compound  case  theory  r(Br-Al) at the TS, bond formed [Å]  r(H-F) at the TS, bond formed [Å]  hydrogen-bromine distance in the transition-state geometry, for the bond that breaks [Å]  F-Al distance at the transition state, a bond that the reaction breaks, shorter of two [Å]  r‡(F-Al), longer of two cleaved bonds [Å]  lower limit of the imaginary vibrational frequency at the transition state [cm^-1]
fluorinated α-Al2O3(0001), with 15.3 F per nm²  ligand transfer F* + HBr → Br* + HF, which hands Br to a top Al atom (originally bonded to 3 O and 3 F), 1.37 nm² cell  r2SCAN+rVV10  2.53  0.96  1.88  3.11  3.24  140